DFT results

crystal & case & theory & remark & Co site-projected magnetic moment inside the PAW augmentation sphere, defect charge 0 [μ_B] \\
\hline
α-As₂Te₃ & cobalt interstitial & r2SCAN+rVV10 & a lower state may be missing; this charge state isn't settled & 0.95 \\